Computed values

When RuCo2NiSi8 in C2/m (+1% biaxial strain in the (010) plane, other dimensions held) is calculated with GGA-PBE, the mean nearest-neighbour distance is 2.341 Å, the smallest first-neighbour distance of ruthenium is 2.440 Å and the distance from ruthenium to the furthest atom in its first coordination sphere is 2.480 Å.
We ran GGA-PBE on an atomically thin sheet of CoSb$_{2}$Te$_{4}$ (biaxial in-plane strain ε = +0.75%) and found that its mean nearest-neighbour distance is 2.857 Å, its vertical distance between the top and bottom atoms is 10.38 Å, its smallest first-neighbour distance of antimony is 2.971 Å and its distance from antimony to the furthest atom in its first coordination sphere is 3.232 Å.